First-principles data

Crystal, Space group, Case, Theory, Highest principal lattice thermal conductivity (LTC) at 300 K from an r2SCAN phonon BTE calculation [W m-1 K-1], "Tr(κ_L)/3 of the isotopically pure material at 300 K (BTE, r2SCAN functional) [W m-1 K-1]", "Four-phonon contribution to the total scattering rate of heat-carrying phonons at 300 K (BTE, r2SCAN) [%]", Thermal-conductivity-weighted median phonon mean free path at 300 K from r2SCAN BTE calculations [nm], "κ_L along a at 300 K (BTE, r2SCAN) [W m-1 K-1]", "Lattice thermal conductivity along the b axis at 300 K (BTE, r2SCAN) [W m-1 K-1]"
GaSiO3, P1, temperature: 300, DFT (r2SCAN), 1.48, 1.06, 32.4, 1.3, 0.74, 1.48